First-principles data

DFT-PBEsol predicts that HfPdCu (space group I4mm) has a lowest optical phonon at the zone centre (negative if imaginary) of 140.7 cm⁻¹, a resistivity from phonons at 300 K (in the basal plane) of 17.58 μΩ cm, a resistivity from phonons at 300 K (along c) of 19.67 μΩ cm, an electron-phonon coupling constant λ of 0.295 and an electrons' mean free path at 300 K of 9.750 nm.
SevenNet-l3i5 (machine-learned potential) gives BaEu4La (space group P4/mmm) a lowest optical phonon at the zone centre (negative if imaginary) of 22.93 cm⁻¹.
PET-OMat-S (machine-learned potential) predicts that tetragonal BaNaAs (space group P4/nmm, tetragonal) has a lowest optical phonon at the zone centre (negative if imaginary) of 63.42 cm⁻¹, a mean lattice thermal conductivity at 300 K of 1.478 W/(m K), a lattice thermal conductivity across the c axis at 300 K of 1.652 W/(m K), a lattice thermal conductivity along the c axis at 300 K of 1.131 W/(m K) and a mean lattice thermal conductivity at 300 K with a single isotope of each element of 1.480 W/(m K).
DFT-PBEsol predicts that tetragonal CuAg2Mo2 (space group I4mm, tetragonal) has a lowest optical phonon at the zone centre (negative if imaginary) of 82.00 cm⁻¹.
DFT (r2SCAN) gives In2Ga2AsSb3 (space group P3m1) a lowest optical phonon at the zone centre (negative if imaginary) of 29.55 cm⁻¹.
hybrid DFT (HSE06) predicts that rhombohedral NiSiO3 (space group R-3, rhombohedral) (-1.5% axial strain in the [0001] direction) has a lowest optical phonon at the zone centre (negative if imaginary) of 210.7 cm⁻¹.
DFT-PBEsol gives rhombohedral Hg6MgTe7 (space group R3m, rhombohedral) (-0.8% axial strain in the [0001] direction) a lowest optical phonon at the zone centre (negative if imaginary) of 12.75 cm⁻¹.
HSEsol predicts that tetragonal VGeSb (space group I4mm, tetragonal) (lattice parameters set to VGeAs values) has a lowest optical phonon at the zone centre (negative if imaginary) of 219.0 cm⁻¹.